According to DFT-PBE, AgCu$_{3}$O$_{2}$ in R$\bar{3}$m (remark: doubtful) has a lattice parameter a of 5.710 angstrom and a lattice constant c of 9.354 angstrom.